{"formula": "AlN(0001), with OH on three in four of the top Al atoms and H2O on the rest", "case": "surface O atom (bonded to 2 H and Al; donating an H bond to Cl, donating an H bond to O; level with the adsorbate-free surface's top heavy atom) beside reacted HCl (split into Cl (with no bond to the surface) and H (on O)), coverage 1.00 per nm²", "xc": "r2SCAN+rVV10", "remark": "the slab has an unscreened polarization field; the surface is metastable, as it has a lower form; other products may be lower", "shortest bond length O-H [Å]": 1.02, "longest bond length O-H [Å]": 1.03, "bond length O-Al [Å]": 1.82, "hydrogen-bond length from H to its acceptor (donated to O) [Å]": 1.55, "hydrogen-bond length from H to its acceptor (donated to Cl) [Å]": 1.90}